r2SCAN with a full core hole run on amorphous phase of In-Ga-Zn-O with 10:1:1 cation stoichiometry, O atom (neighbours In at 2.07 Å (which has 5 O), In at 2.12 Å (6 O), In at 2.14 Å (6 O)), defect-free, quenched sample 7, 1 eV broadening, energy scale calibrated to ZnO's measured peak (remark: such values missed their lab check; a learned potential made the glass) finished: O K-edge XANES onset energy at σ = 0.25 Mb = 531.19 eV, spectral centroid E_c of the oxygen K-edge absorption in the range 528 to 548 eV = 538.29 eV, photon energy of the 1st of 5 absorption maxima at the oxygen K edge = 533.8 eV, O K-edge NEXAFS peak energy (2nd peak out of 5) = 536.0 eV, photon energy at the 3rd of 5 O K-edge absorption maxima = 538.2 eV, E_peak (O K-edge XAS, peak 4 of 5) = 541.1 eV
r2SCAN with a full core hole run on amorphous phase of In-Ga-Zn-O with 2:1:3 cation stoichiometry, O atom (neighbours Zn at 1.93 Å (which has 4 O), Zn at 1.95 Å (4 O), Zn at 2.00 Å (4 O), In at 2.22 Å (5 O)), defect-free, quenched sample 5, 1 eV broadening, energy scale calibrated to ZnO's measured peak (remark: such values missed their lab check; a learned potential made the glass) finished: O K-edge XANES onset energy at σ = 0.25 Mb = 531.91 eV, spectral centroid E_c of the oxygen K-edge absorption in the range 528 to 548 eV = 538.61 eV, photon energy of the 1st of 3 absorption maxima at the oxygen K edge = 534.6 eV, O K-edge NEXAFS peak energy (2nd peak out of 3) = 537.4 eV, photon energy at the 3rd of 3 O K-edge absorption maxima = 541.7 eV
LAK with a full core hole on r2SCAN geometries run on non-crystalline In-Zn oxide of metal composition In:Zn = 5:1, O atom (neighbours In at 2.05 Å (which has 5 O), In at 2.08 Å (5 O), In at 2.09 Å (5 O)), defect-free, quenched sample 4, 1 eV broadening, energy scale calibrated to ZnO's measured peak (remark: such values missed their lab check; a learned potential made the glass) finished: O K-edge XANES onset energy at σ = 0.25 Mb = 531.41 eV, spectral centroid E_c of the oxygen K-edge absorption in the range 528 to 548 eV = 538.12 eV, photon energy of the 1st of 2 absorption maxima at the oxygen K edge = 532.7 eV, O K-edge NEXAFS peak energy (2nd peak out of 2) = 535.8 eV
r2SCAN with a full core hole run on amorphous Ga-Zn oxide (Ga:Zn = 1:5), O atom (neighbours Zn at 1.79 Å (which has 3 O), Zn at 1.91 Å (4 O), Zn at 1.91 Å (4 O); 3.02 Å from the defect) at an O vacancy (charge 0; the missing O was bonded to 1 Ga and 2 Zn; nearest metals Ga at 1.5 Å, Zn at 1.5 Å, Zn at 2.2 Å, Zn at 3.2 Å and Zn at 3.6 Å), 1 eV broadening, energy scale calibrated to ZnO's measured peak (remark: such values missed their lab check; a learned potential made the glass) finished: O K-edge XANES onset energy at σ = 0.25 Mb = 531.38 eV, spectral centroid E_c of the oxygen K-edge absorption in the range 528 to 548 eV = 538.92 eV, photon energy of the 1st of 4 absorption maxima at the oxygen K edge = 534.3 eV, O K-edge NEXAFS peak energy (2nd peak out of 4) = 536.7 eV, photon energy at the 3rd of 4 O K-edge absorption maxima = 544.8 eV, E_peak (O K-edge XAS, peak 4 of 4) = 546.9 eV
LAK with a full core hole on r2SCAN geometries run on amorphous phase of In-Ga-Zn-O with 2:1:1 cation stoichiometry, O atom (neighbours Ga at 1.83 Å (which has 4 O), In at 2.19 Å (5 O), In at 2.21 Å (6 O), In at 2.58 Å (6 O)), defect-free, quenched sample 5, 1 eV broadening, energy scale calibrated to ZnO's measured peak (remark: such values missed their lab check; a learned potential made the glass) finished: O K-edge XANES onset energy at σ = 0.25 Mb = 532.05 eV, spectral centroid E_c of the oxygen K-edge absorption in the range 528 to 548 eV = 538.18 eV, photon energy of the 1st of 3 absorption maxima at the oxygen K edge = 533.6 eV, O K-edge NEXAFS peak energy (2nd peak out of 3) = 536.8 eV, photon energy at the 3rd of 3 O K-edge absorption maxima = 542.4 eV
r2SCAN with half a core hole run on amorphous InGaZnO4 of low density (4.75 g/cm³), O atom (neighbours Ga at 1.85 Å (which has 4 O), Zn at 1.94 Å (4 O), Zn at 2.00 Å (4 O)), defect-free, quenched sample 5, rearranged to a lower form, 1 eV broadening, energy scale calibrated to ZnO's measured peak (remark: such values missed their lab check; a learned potential made the glass) finished: O K-edge XANES onset energy at σ = 0.25 Mb = 531.73 eV, spectral centroid E_c of the oxygen K-edge absorption in the range 528 to 548 eV = 538.82 eV, photon energy of the 1st of 5 absorption maxima at the oxygen K edge = 533.5 eV, O K-edge NEXAFS peak energy (2nd peak out of 5) = 535.8 eV, photon energy at the 3rd of 5 O K-edge absorption maxima = 538.4 eV, E_peak (O K-edge XAS, peak 4 of 5) = 541.5 eV
r2SCAN with a full core hole run on non-crystalline In-Ga oxide of metal composition In:Ga = 2:1, O atom (neighbours In at 2.06 Å (which has 6 O), In at 2.11 Å (5 O), In at 2.13 Å (7 O)), defect-free, quenched sample 3, 1 eV broadening, energy scale calibrated to ZnO's measured peak (remark: such values missed their lab check; a learned potential made the glass) finished: O K-edge XANES onset energy at σ = 0.25 Mb = 531.18 eV, spectral centroid E_c of the oxygen K-edge absorption in the range 528 to 548 eV = 538.47 eV, photon energy of the 1st of 2 absorption maxima at the oxygen K edge = 533.0 eV, O K-edge NEXAFS peak energy (2nd peak out of 2) = 537.7 eV
r2SCAN with half a core hole run on amorphous phase of In-Ga-Zn-O with 2:3:1 cation stoichiometry, O atom (neighbours Ga at 1.85 Å (which has 4 O), In at 2.09 Å (5 O), In at 2.14 Å (4 O); 2.57 Å from the defect) at an O vacancy (charge +2; the missing O was bonded to 3 In; nearest metals In at 2.2 Å, In at 2.4 Å, In at 2.7 Å, Ga at 2.8 Å and Zn at 3.3 Å), 1 eV broadening, energy scale calibrated to ZnO's measured peak (remark: such values missed their lab check; a learned potential made the glass) finished: O K-edge XANES onset energy at σ = 0.25 Mb = 531.80 eV, spectral centroid E_c of the oxygen K-edge absorption in the range 528 to 548 eV = 538.56 eV, photon energy of the 1st of 3 absorption maxima at the oxygen K edge = 534.8 eV, O K-edge NEXAFS peak energy (2nd peak out of 3) = 537.3 eV, photon energy at the 3rd of 3 O K-edge absorption maxima = 540.3 eV